Calculated properties

With HSE06 ΔSCF on r²SCAN+rVV10 geometries, we obtain for a C atom (in a molecule with no bond to the surface; bonded to 3 H and C) of intact adsorbed BuNH2 on Si(100)-(2×1) slab with one OH at the same end of every dimer in a row and one H at the opposite end (coverage 0.85 per nm²) (remark: not checked against measurements; the surface is metastable, as it has a lower form) a core-level C 1s binding-energy shift (relative to C bonded to 3 H and C in gaseous BuNH2) of -1.07 eV.
Calculations on polar orthorhombic (Pca21) Hf0.5Zr0.5O2 with Al on 3.12% of the cation sites and P on 3.12% of the cation sites (stress-free, one quasi-random Hf15Zr15AlPO64 cell, single domain, axis 1 the long one and 3 along the polarization as counted from fluorite) with LDA (remark: not checked against measurements; uncertain, as one strain is very soft) yield a piezoelectric constant d33 of -2.4 pm/V, a piezoelectric constant d31 of -1.5 pm/V, a piezoelectric constant d32 of -2.1 pm/V, a piezoelectric constant d15 of -2.2 pm/V and a piezoelectric constant d24 of 9.3 pm/V.
With r²SCAN+rVV10 + transition-state theory with a kT/h prefactor, we obtain for a threefold-coordinated As with a dangling bond, bonded to one As, one Ga and one In, near the interface of Al2O3 on the As-terminated In0.5Ga0.5As(001) surface (1.3 Å into the In0.5Ga0.5As from interface 1, the upper As-terminated (001) face of In0.5Ga0.5As against Al2O3, total charge 0, reaction: among the atoms of As-H + HCl, a step that breaks As-H and As-H and forms H-H) (remark: one path at one site in one model; a more direct path may be much lower; not checked against measurements) a log10 of the zero-point-corrected forward rate per second (at 125 °C) of -9.4, a log10 of the zero-point-corrected forward rate per second (at 400 °C) of 0.0, a log10 of the zero-point-corrected reverse rate per second (at 125 °C) of -0.4 and a log10 of the zero-point-corrected reverse rate per second (at 400 °C) of 5.3.
Calculations on gaseous NbF3(OtBu) (name: (tert-butoxo)trifluoroniobium) with ωB97M-V//ωB97X-D3(BJ) (remark: not checked against measurements) yield an adiabatic electron affinity of 1.25 eV.
With r²SCAN ΔSCF, we obtain for a Ga atom (with a share of the trapped electrons; neighbours O at 1.85, 1.89 and 1.92 Å; nearest metal Zn at 2.47 Å; 4.17 Å from the defect) at interstitial H (charge -1; as a hydroxyl; nearest metals Zn at 2.4 Å, Ga at 2.4 Å, Zn at 2.5 Å, Zn at 2.7 Å and Zn at 2.7 Å) in amorphous Ga-Zn oxide (Ga:Zn = 1:5) (remark: not checked against measurements; a learned potential made the glass; metals trap two of the electrons, and in HSE06 such forms are almost never as stable as charge +1; includes a lasting rearrangement of the glass; without the cell's charged background, about 0.2 eV higher per unit of positive charge) a core-level Ga 2p binding-energy shift (relative to its element's mean in the defect-free film) of -0.75 eV.
With r²SCAN, we obtain for a Zn atom (bonded to 4 O; 2.73 Å from the defect) at interstitial H (charge +1; as a hydroxyl; nearest metals Ga at 2.2 Å, Zn at 2.3 Å, Zn at 2.3 Å, Zn at 2.7 Å and Zn at 2.8 Å) in a-InGaZnO (In:Ga:Zn = 1:3:6) (remark: such values missed their lab check; a learned potential made the glass; includes a lasting rearrangement of the glass) a quadrupole coupling C_Q of ⁶⁷Zn of 23.7 MHz and a field-gradient asymmetry η of 0.66.
With HSE06-D3(BJ)//r²SCAN+rVV10, we obtain for the reaction NiCl2(CO)* + CO(g) → NiCl2(CO)2* at a top Ni atom (originally bonded to 5 O) on bare NiO(100) surface (1.38 nm² cell) (remark: not checked against measurements; a state may be metastable; another spin state is close in energy; electrons also move or pair) a reaction energy of the ligand's uptake of 0.05 eV.
With PBEsol ΔSCF on r²SCAN+rVV10 geometries, we obtain for an Al atom (in C2H6Al; bonded to 2 C, and to 2 O of the surface) of the adsorbed product of the step O-H* + AlMe3 → O-AlMe2* + CH4 on α-quartz SiO2(0001) with 9.7 geminal silanols per nm² (coverage 0.70 per nm²) (remark: not checked against measurements; the product may have lower forms) a core-level Al 2p3/2 binding-energy shift (relative to Al bonded to 3 C in gaseous AlMe3) of -0.71 eV.
Calculations on Al_Si-Al_Si in 3C-SiC (in its lowest form at each charge) with HSE06 (remark: the pair may not be bound; not checked against measurements) yield a transition level above valence band (-1/-2) of 0.90 eV, a pressure coefficient of the transition level's height above the valence band (-1/-2) of 3 meV/GPa and a pressure coefficient of the transition level's depth below the conduction band (-1/-2) of -5 meV/GPa.
With LAK on r²SCAN geometries, we obtain for heavily doped CdTe (F-43m) with 3.12% substitution of Te by Br ([Br] = 4.5×10²⁰ cm⁻³) (periodic array of neutral dopants, at the undoped r2SCAN+rVV10 lattice, no spin-orbit coupling) (remark: not checked against measurements) a number of free electrons per dopant of 1.
Calculations on Mo_Al in sapphire (Al2O3) (charge 0, spin 3/2, about C3 symmetry, nucleus: Al with 6 O at 1.85 to 2.00 Å, 3.53 Å from the atom with the most spin, mean of 3 alike) with HSE06 (remark: the isotropic part lacks core polarization) yield a principal ²⁷Al hyperfine value (smallest in size) of 4.59 MHz, a principal ²⁷Al hyperfine value (middle in size) of 4.67 MHz and a principal ²⁷Al hyperfine value (largest in size) of 6.75 MHz.
With r²SCAN with HSE06 band edges, we obtain for Re on Sc's site in cubic Sc2O3 (space group Ia-3) (on the 8a site with 6 O neighbours at a mean 2.12 Å) (remark: spin-orbit coupling matters here, and is left out; less sure for a partly filled d or f shell; an unsure finite-size correction; the host's gap may be too narrow) a transition level above valence band (+4/+3) of 1.13 eV and a transition level below conduction band (+4/+3) of 4.56 eV.
Calculations on Mn_Al in CuAu-I Ga0.5Al0.5As (an ordered alloy, in the growth that favours it most, with chemical potentials relative to the elements of -0.51 eV for Mn and -0.73 eV for Al) with r²SCAN with HSE06 band edges (remark: not checked against measurements) yield a formation energy with Fermi level at valence band top (charge +1) of 1.06 eV, a formation energy with Fermi level at valence band top (charge 0) of 1.22 eV, a formation energy with Fermi level at valence band top (charge -1) of 1.55 eV and a formation energy with Fermi level in mid gap of 0.62 eV.
With DD-PBE0 on HSE06 geometries, we obtain for Cr_Ge in diamond-cubic Ge (at the measured lattice, charge -1, spin 3/2, about C3v symmetry, nucleus: Ge with 4 Ge at 2.43 to 2.46 Å, 3.96 Å from the atom with the most spin, mean of 3 alike) (remark: may be spin-contaminated; sensitive to the k-mesh; rough, as it's sensitive to the k-mesh; the isotropic part lacks core polarization) an isotropic ⁷³Ge hyperfine coupling a of -3.14 MHz and an axial ⁷³Ge hyperfine coupling b (A∥ = a + 2b) of 0.11 MHz.
With LC-ωPBE-D3(BJ)/SMD//B3LYP-D4, we obtain for Si–N bond cleavage by aqueous OH⁻ in the silicon nitride cluster model SiF3-N(SiH3)2 (6 further explicit waters, etchant at 1 mol/L, a second alternative to the lowest path found, associative path) (remark: this method missed its lab check; rough, as a constrained structure stands in for a saddle; ωB97M-V's Si-N barriers are far below those from measured etch rates) a Gibbs energy barrier at 25 °C (largest rise from the reactants or any minimum reached first) of 69.0 kJ/mol.
With RPA@PBEsol//r²SCAN+rVV10, we obtain for Zn_6/ML-MoS2 (ML = monolayer) (unreacted with the surface) (remark: a larger cell may hold a lower, longer shape; not checked against measurements; its convergence wasn't tested) an energy of the heaped or upright form less the flat-lying form of 0.26 eV.
Calculations on Sn on As's site in Al2SbAs (space group P-4m2) (an ordered alloy) with HSE06 (remark: spin-orbit coupling matters here, and is left out; not checked against measurements) yield a transition level above valence band (0/-1) of 0.33 eV and a transition level below conduction band (0/-1) of 1.01 eV.
With r²SCAN on HSE06 geometries, we obtain for Al on Hf's site next to N on O's site in HfO2 (space group Pca21) (charge +3, spin 1/2, on the O site with 3 Hf at a mean 2.10 Å, about C1 symmetry, nucleus: Al with 4 O at 1.79 to 1.89 Å, 1 N at 1.95 Å and 2 Hf at 2.89 to 2.91 Å, part of the defect, 1.95 Å from the atom with the most spin) (remark: the electron may be partly the host's own; the isotropic part lacks core polarization) an isotropic ²⁷Al hyperfine coupling a of 30.0 MHz and an axial ²⁷Al hyperfine coupling b (A∥ = a + 2b) of 4.95 MHz.
With r²SCAN, we obtain for the 19 O atoms (those within 4 Å of the defect) at an O vacancy with one H 4.2 Å away (charge +1; as H on metal; the missing O was bonded to 3 In and 1 Zn; the metals nearest to the vacant site are In at 2.0 Å, In at 2.3 Å, In at 2.5 Å, Zn at 2.6 Å and Zn at 2.6 Å) in amorphous oxide of In and Zn in the atomic ratio 1:1 (remark: not checked against measurements; a learned potential made the glass; without the cell's charged background, about 0.2 eV higher per unit of positive charge) a mean initial-state O 1s binding-energy shift (relative to the same atoms without the defect) of -0.04 eV.
With CCSD(T)//ωB97X-D3(BJ), we obtain for the gas-phase dissociative electron attachment e⁻ + IrCp(OH2) → Ir(OH2) + Cp⁻ (remark: not checked against measurements; includes a large, rough spin-orbit shift; a ground state's spin is unsure) a thermochemical threshold energy at 0 K of 1.77 eV.
With LAK on r²SCAN geometries, we obtain for an O atom (bonded to 3 In and 1 Zn; 3.72 Å from the defect) at an O vacancy holding one H (charge -1; as H on metal; the missing O was bonded to 1 In and 2 Zn; nearest metals Zn at 1.7 Å, Zn at 1.9 Å, In at 2.3 Å, Ga at 3.3 Å and Ga at 3.7 Å) in amorphous In-Ga-Zn oxide (In:Ga:Zn = 1:2:1) (remark: such values missed their lab check; a learned potential made the glass; metals trap two of the electrons, and in HSE06 such forms are almost never as stable as charge +1) a quadrupole coupling C_Q of ¹⁷O of -1.89 MHz.
Calculations on Sr_Ge in argutite (GeO2) (with the pure elements as reservoirs) with rev-vdW-DF2 with HSE06 band edges (remark: not converged with the cell's size; not checked against measurements) yield a formation energy with Fermi level in mid gap of 4.49 eV and a most stable charge with Fermi level in mid gap of -2 e.
With B2GP-PLYP-D3(BJ)//ωB97X-D3(BJ), we obtain for the gas-phase dissociation PdH(hfac) → Pd(hfac) + H (hfac: hexafluoroacetylacetonato) (remark: not checked against measurements) a bond dissociation energy at 0 K of 2.11 eV.
Calculations on the gas-phase dissociation ScCl3(PMe3)⁻ → ScCl2(PMe3)⁻ + Cl with ωB97M-V//ωB97X-D3(BJ) (remark: not checked against measurements) yield a dissociation energy at 0 K of 5.75 eV.